Simulation summary

HSE06 on r2SCAN geometries predicts that an O atom (bonded to 1 In and 2 Ga; 2.38 Å from the defect) at interstitial H (charge -1; as H on metal; nearest metals In at 1.8 Å, Ga at 1.8 Å, Zn at 2.8 Å, Ga at 3.0 Å and In at 3.1 Å) in amorphous indium gallium zinc oxide with an atomic ratio of In:Ga:Zn = 2:3:1 (remark: such values missed their lab check; a learned potential made the glass; usually not the lowest form at this charge) has a ¹⁷O quadrupole coupling C_Q (eQV_zz/h) of 6.14 MHz.

PBEsol ΔSCF on r2SCAN geometries predicts that the Mg_Zr–V_O complex in monoclinic zirconium(IV) oxide [P2_1/c, monoclinic] (charge 0, on the O site with 3 Zr at 2.05 to 2.16 Å, atom: Zr with 6 O at 2.04 to 2.23 Å, 2.3 Å from the defect) (remark: such values missed their lab check, which had only other elements) has a ΔBE(Zr 3d) vs. defect-free bulk of 0.21 eV.

transition-state theory on HSE06-D3(BJ)//r2SCAN+rVV10 (no better than guessing on published processes) gives the initial uptake of (cyclopentadienyl)trimethoxohafnium with no inhibitor on native copper oxide, modeled as Cu2O(100) with 5.6 bridging OH groups per nm², versus amorphous SiO2 with 4.1 OH groups per nm² (precursor pressure of 10 Pa) (remark: r2SCAN+rVV10 missed its lab check on sticking probabilities; first steps on ideal surfaces, not a film's selectivity; one patch of a glass that a learned potential made; the slab has a lower form; this approach missed its lab check on selectivity) a log₁₀ of the uptake-rate ratio of oxidized Cu to SiO2 at 150 °C of 0.0, a log₁₀ of the uptake-rate ratio of oxidized Cu to SiO2 at 250 °C of 0.0 and a log₁₀ of the uptake-rate ratio of oxidized Cu to SiO2 at 350 °C of 0.3.

DFT-LDA predicts that polar orthorhombic (Pca21) Hf0.5Zr0.5O2 with La on 6.25% of the cation sites and compensating vacancies on 1.56% of the O sites ((111) film at +1% biaxial strain, one quasi-random Hf15Zr15La2O63 cell) (remark: not checked against measurements) has a computed E_gap (counting any defect levels) of 3.5 eV.

rev-vdW-DF2//r2SCAN+rVV10 predicts that the reaction [C8H10N]* + Hf(NMe2)4 → NMe2* + [C8H10N]Hf(NMe2)3* (Hf(NMe2)4 = tetrakis(dimethylamido)hafnium) at a full inhibitor layer of N,N-dimethylaniline (bound by PhNMe2 → C8H10N* + ½ H2; 1.9 per nm²) on clean Ru(0001) surface (in-plane cell area 1.57 nm²) (remark: not checked against measurements; a structure isn't fully relaxed; from a constrained structure, not a true saddle) has an ETS relative to the separated reactants of 3.54 eV and a surface reaction barrier starting from the adsorbed state of 4.30 eV.

PBE0-D3(BJ)/SMD//B3LYP-D4 predicts that the aqueous reaction NH3 + Hf(OH)3(OHf(OH)3) → Hf(OH)3(NH2) + Hf(OH)4 (undissociated molecules at 1 mol/L in pure water, no explicit solvent) (remark: checked against only a few measurements) has a reaction free energy at 25 °C of 81.0 kJ/mol.

RPBE ΔSCF on r2SCAN+rVV10 geometries gives a C atom (bonded to O and 2 C, and to Ru of the surface) of intact adsorbed acetone on RuAl(110) (clean surface) (adsorption density 1.00 nm⁻²) (remark: its lab check passed, but had no case like this) a C 1s binding energy (referenced to the Fermi level, calibrated to one measured line) of 285.36 eV.

ωB97M-V/SMD//B3LYP-D4 predicts that the Si-C bond-breaking step in wet etching of low-k SiCOH (modeled by the Si(OSiH3)2(OH)-CH3 cluster) by HF in water (3 additional explicit waters, etchant concentration 1 mol/L, associative mechanism, alternative to the lowest-energy path located) (remark: this method missed its lab check) has a Δ‡G at 25 °C (greatest increase from the reactants or any preceding local minimum) of 174.1 kJ/mol.

r2SCAN+rVV10 gives a free-standing (112) film of 3 cation layers cut from tetragonal (P42/nmc) Hf0.5Zr0.5O2 (indexed on a 3.6 × 3.6 × 5.2 Å cell, Hf and Zr in alternate planes, bare, held to its symmetry) (remark: not checked against measurements; keeps its phase only while its symmetry is held; the k-mesh can miss a band edge) a χ (bulk CBM, two-surface average) of 1.74 eV.

RPBE//rev-vdW-DF2 gives SiH3OCH(CH2N(CH3)2)(CH3) adsorbed on the nickel-terminated (100) surface of δ-phase Ni2Si (indexed with b < a < c) (remark: the same calculation in rev-vdW-DF2 missed its lab check; some starts fell apart, so it may be short-lived) an adsorption energy ΔE_ads (exothermic negative) of -1.48 eV and a formation energy w.r.t. CH4(g), NH3(g), H2O(g), SiH4(g) and H2(g) of 3.78 eV.

r2SCAN meta-GGA gives an In atom (bonded to 4 O; 3.81 Å from the defect) at an O vacancy (charge 0; the missing O was bonded to 2 Ga and 1 Zn; nearest metals Ga at 1.6 Å, Ga at 1.6 Å, Zn at 2.4 Å, Zn at 3.2 Å and Zn at 3.6 Å) in amorphous In-Ga-Zn oxide (In:Ga:Zn = 1:1:2) (remark: such values missed their lab check, which had only other elements; a learned potential made the glass) a nuclear quadrupole interaction constant C_Q(¹¹⁵In) of -181 MHz and a quadrupolar asymmetry parameter ηQ of 0.47.

rev-vdW-DF2 gives the band of the symmetric Si-H stretch of SiH3 bonded to Ge (one mode per cell) at the reacting site after the step SiH4(g) → SiH3* + H* (at the two atoms of one dimer (bare Si and bare Ge)) on otherwise H-covered Si(001)-2×1 (2.4 nm² cell) (remark: the product may have lower forms) a mean internuclear distance r of the bonds taking part in the stretch of 1.496 angstrom.

r2SCAN meta-GGA predicts that an In atom (bonded to 5 O; 3.84 Å from the defect) at an O vacancy holding one H (charge +1; as H on metal; the missing O was bonded to 4 In; nearest metals In at 2.0 Å, In at 2.1 Å, In at 2.4 Å, In at 2.4 Å and In at 3.7 Å) in amorphous In2O3 (remark: not checked against measurements; a learned potential made the glass; without the cell's charged background, about 0.2 eV higher per unit of positive charge; with the core hole its sign may differ) has an initial-state In 1s core-level binding energy shift relative to the In average in the defect-free film of 0.06 eV and an In 1s binding energy shift without final-state effects, relative to the same atom in the absence of the defect of 0.13 eV.

r2SCAN+rVV10 gives P42/nmc-phase ZrO2 whose cation sites are 6.25% Co and whose O sites are 3.12% vacant, the vacancies compensating the dopant (zero pressure, one Zr30Co2O62 SQS) (remark: this method missed its lab check) an energy relative to the polar orthorhombic Pca2_1 phase of -17.3 meV per formula unit.

DFT (PBEsol) predicts that Lu randomly substituted for Al in Al3Lu [Pm-3m, cubic] (concentration 8% on the aluminum sublattice, 5.8 per 100 sites overall) has a shortest Lu–Lu distance of 2.94 angstrom, a shortest Lu–Al distance of 2.81 angstrom and a shortest Al–Al distance of 2.67 angstrom.

DFT-LDA gives tetragonal (P42/nmc) Hf0.5Zr0.5O2 with Y on 6.25% of the cation sites and Ta on 6.25% of the cation sites (clamped to the polar phase's (001) plane at 0% biaxial strain, in its own lowest orientation, one quasi-random Hf14Zr14Y2Ta2O64 cell) (remark: the same calculation in r2SCAN+rVV10 missed its lab check; linear only in small fields) a direction-averaged clamped-strain static permittivity of 60.2, an ε⊥ at constant strain (4-fold axis in-plane) of 87.5, a lowest principal low-frequency permittivity at constant strain, electronic plus ionic of 20.8, an intermediate principal static dielectric constant at constant strain of 71.9 and a highest principal static relative permittivity at constant strain of 87.9.

HSE06 hybrid DFT predicts that Cu on Zn's site in wurtzite ZnO [P63mc] (charge 0, spin 1/2, about Cs symmetry, nucleus: Cu with 4 O at 1.89 to 2.01 Å, part of the defect and with the most spin) (remark: transition-metal guests' couplings missed their lab check; much of the isotropic part may be the PAW potential's error; its structure isn't quite that of the measured centre; the orbital term is left out, and may be large) has a smallest-magnitude principal value of the ⁶³Cu hyperfine tensor of 390 MHz, a ⁶³Cu hyperfine A-tensor eigenvalue with the second-largest absolute value of -461 MHz, a ⁶³Cu principal hyperfine coupling constant (largest in magnitude) of -591 MHz and a ⁶³Cu Fermi contact term due to core polarisation of -248 MHz.

scalar-relativistic ωB97M-V gives a two-atom system of uncharged Al and Y in free space (pair energy minus the sum of the isolated-atom energies, lowest state found) (remark: not checked against measurements) an interaction energy at a separation of 1.8 Å of 4.808 eV, an interaction energy at a separation of 2 Å of 2.196 eV, an interaction energy at a separation of 2.2 Å of 0.624 eV and an interaction energy at a separation of 2.4 Å of -0.475 eV.

transition-state theory on r2SCAN+rVV10 (no better than guessing on published processes) predicts that the initial uptake of tetrakis(dimethylamido)hafnium with no inhibitor on bare W(110) versus amorphous Si2N2O with 1.7 NH2, 3.4 OH and 3.4 NH per nm² (precursor at 10 Pa) (remark: this method missed its lab check on sticking probabilities; first steps on ideal surfaces, not a film's selectivity; one patch of a glass that a learned potential made; the slab has a lower form; this approach missed its lab check on selectivity; uptake on W(110) may be too high) has a log10 of the relative uptake rate on W(110) versus Si2N2O at 150 °C of 0.0 and a log10 of the relative uptake rate on W(110) versus Si2N2O at 250 °C of 1.1.

r2SCAN on HSE06 geometries gives the V_O–V_O complex in α-quartz germanium(IV) oxide [P3_121, trigonal] (charge -1, spin 1/2, about C2 symmetry, nucleus: O with 2 Ge at 1.73 to 1.75 Å, 6.28 Å from the atom with the most spin, mean of 2 alike) a nuclear quadrupole coupling constant of ¹⁷O of -7.41 MHz and a ∫(ρ↑ − ρ↓) dV over the atom's Voronoi cell of 0.004 electrons.

DFT-LDA gives GaN (wurtzite), Mg content 25% and Nb content 12.5% of cation sites (0 GPa, one Ga30Mg12Nb6N48 quasirandom supercell, lowest of the unconstrained ferroelectric switching paths found, 48 formula units) (remark: not checked against measurements) a ferroelectric switching barrier of 78.2 meV per formula unit.

PBE0-D3(BJ) predicts that the gas-phase reaction SiH(CH3)3 → SiH(CH3)2 + CH3 (remark: not checked against measurements) has a ΔH_298K of reaction of 368.9 kJ/mol and a ΔS_reaction (T = 298 K, P = 1 bar) of 171 J/(mol K).

r2SCAN meta-GGA gives an In atom (bonded to 5 O; 3.37 Å from the defect) at an O vacancy holding one H (charge -1; as H on metal; the missing O was bonded to 2 In and 1 Zn; nearest metals Ga at 1.1 Å, Zn at 1.8 Å, Zn at 2.0 Å, In at 3.3 Å and Zn at 3.4 Å) in amorphous indium gallium zinc oxide with an atomic ratio of In:Ga:Zn = 3:1:1 (remark: not checked against measurements; a learned potential made the glass; it may ionize in a larger cell; metals trap two of the electrons, and in HSE06 such forms are almost never as stable as charge +1; without the cell's charged background, about 0.2 eV higher per unit of positive charge; with the core hole its sign may differ) an initial-state In 1s core-level binding energy shift relative to the In average in the defect-free film of 0.10 eV and an In 1s binding energy shift without final-state effects, relative to the same atom in the absence of the defect of -0.02 eV.

DFT (PBEsol) predicts that wurtzite AlN with Mg on 4.17% of the cation sites and Si on 4.17% of the cation sites (stress-free, one quasi-random Al44Mg2Si2N48 cell) (remark: not checked against measurements) has a cell parameter a of 3.115 angstrom and a c-axis lattice constant of 4.987 angstrom.

transition-state theory on optB88-vdW//r2SCAN+rVV10 predicts that the reaction O-[C4H12NSi]* + HfCpCl3 → O-Hf(C5H5)Cl2* + [C4H12NSi]Cl (HfCpCl3 = trichloro(cyclopentadienyl)hafnium) at a full inhibitor layer of bis(dimethylamino)dimethylsilane (bound by SiMe2(NMe2)2 + H* → SiC4H12N* + C2H7N; 1.7 per nm²), less one molecule per cell, on amorphous HfO2 with 6.7 OH/nm² (at a gas pressure of 10 Pa, in a 1.19 nm² simulation cell) (remark: not checked against measurements; one patch of a glass that a learned potential made; with estimated vibrations) has a log10(net TOF / s⁻¹) at 150 °C, without competing reactions of -15.2, a log10(net TOF / s⁻¹) at 250 °C, without competing reactions of -12.8 and a log10(net TOF / s⁻¹) at 350 °C, without competing reactions of -11.2.

ωB97M-V//ωB97X-D3(BJ) predicts that gaseous RuF(CO) (name: carbonylfluororuthenium) (remark: not checked against measurements) has an E(neutral) − E(anion) with both at the neutral equilibrium geometry of 1.98 eV, an adiabatic electron affinity Eea of 2.18 eV and a vertical electron detachment energy of the anion of 2.48 eV.

harmonic transition-state theory on optB88-vdW//rev-vdW-DF2 gives H abstraction from adsorbed SiH3OC(CH3)(CHC(CH3)(O)), giving SiH2OC(CH3)(CHC(CH3)(O))* + H*, on Co/Si-terminated CoSi(100) (remark: the same calculation in rev-vdW-DF2 missed its lab check on barriers; a lower, chelated state may have been missed; it probably has a faster way to split) a log10 of the forward rate constant in s⁻¹ at 200 °C of 11.0, a log10 of the forward rate constant in s⁻¹ at 300 °C of 11.3 and a log10 of the forward rate constant in s⁻¹ at 400 °C of 11.6.

transition-state theory on rev-vdW-DF2//r2SCAN+rVV10 gives the etch step (*O)2SiF2 + CH3F(g) → (*O)SiF3 + *OCH3 (CH3F breaking the Si-O back bond; once the site has reacted with 1 HF) on amorphous SiO2 with a surface OH density of 4.1 nm⁻² (site: Si, initial bonds: F 1.57 Å, F 1.58 Å, O 1.60 Å, O 1.61 Å, bond broken: 1.61 Å, cell area: 1.45 nm²) (remark: r2SCAN+rVV10 missed its lab check on barriers; one patch of a glass that a learned potential made; one site of one small amorphous model; the surface is metastable, as it has a lower form) a log10(r/s⁻¹) for barrier crossing per vacant site from the gas at 1 Torr and 25 °C of -29.8, a log10(r/s⁻¹) for barrier crossing per vacant site from the gas at 1 Torr and 250 °C of -16.3, a log10(r/s⁻¹) for barrier crossing per vacant site from the gas at 1 Torr and 600 °C of -8.9, a log10 of the forward rate constant (s⁻¹) at 25 °C, starting from the adsorbed reactant of -24.8, a log10 of the forward rate constant (s⁻¹) at 250 °C, starting from the adsorbed reactant of -9.3 and a log10 of the forward rate constant (s⁻¹) at 600 °C, starting from the adsorbed reactant of -1.0.

optB88-vdW on rev-vdW-DF2 geometries predicts that an ordered monolayer of the thiol C2H6S (R-SH → RS* + ½ H2, R = ethyl) on bare Ta(110) surface (coverage 5.21 molecules nm⁻², 2 per surface cell) (remark: not checked against measurements) has an energy change per molecule on reaction of the gas with the uncoated surface (negative if energy is released) of -2.72 eV.

LAK on r2SCAN geometries gives an O atom (bonded to 1 Ga and 3 Zn; 3.01 Å from the defect) at an O vacancy holding one H (charge -1; as H on metal; the missing O was bonded to 1 In, 1 Ga and 1 Zn; nearest metals Zn at 1.5 Å, Ga at 1.6 Å, In at 2.4 Å, Ga at 3.1 Å and Zn at 3.3 Å) in amorphous In-Ga-Zn oxide (In:Ga:Zn = 1:3:2) (remark: such values missed their lab check; a learned potential made the glass; the structure isn't a minimum in HSE06; metals trap two of the electrons, and in HSE06 such forms are almost never as stable as charge +1) a ¹⁷O quadrupole coupling C_Q (eQV_zz/h) of -3.35 MHz.

rev-vdW-DF2 predicts that the net ALD reaction MoCl4(g) + 4/3 NH3(g) → Mo(s) + 4 HCl(g) + 2/3 N2(g) (remark: this method missed its lab check, putting depositions too far uphill) has an electronic reaction energy ΔEr of 1.59 eV, a reaction free energy ΔG(T = 200 °C, pi = 1 bar for each gas) of -0.12 eV, a reaction free energy ΔG(T = 300 °C, pi = 1 bar for each gas) of -0.39 eV and a reaction free energy ΔG(T = 400 °C, pi = 1 bar for each gas) of -0.67 eV.

LAK on r2SCAN geometries predicts that an O atom (bonded to 2 In and 1 Zn; to 3 In and 1 Zn without the defect; 2.73 Å from the defect) at an O vacancy holding one H (charge -1; as H on metal; the missing O was bonded to 3 In; nearest metals In at 1.5 Å, In at 2.2 Å, Ga at 2.5 Å, In at 2.7 Å and In at 3.5 Å) in amorphous In-Ga-Zn oxide (In:Ga:Zn = 3:1:2) (remark: such values missed their lab check; a learned potential made the glass; it may ionize in a larger cell; metals trap two of the electrons, and in HSE06 such forms are almost never as stable as charge +1; includes a lasting rearrangement of the glass) has a ¹⁷O quadrupole coupling C_Q (eQV_zz/h) of 1.37 MHz.